| formula | space group | system | functional | calculated bandgap [eV] | expt. |
|---|---|---|---|---|---|
| C13H10N4O5 | C2 | at 1 GPa | HSE06+D3(BJ) | 2.79 | - |
| germanium-III | - | +1% biaxial strain in the (001) plane | HSE06 | 0.92 | - |
| bismuth trisulfide | Pccn | +2.4% biaxial strain in the (001) plane | mBEEF | 2.10 | unstrained Bi2S3 (Pnma): band gap 1.3 eV (direct) |
| Cd3PbSe4 | Pm-3m | - | LDA | 0.00 | - |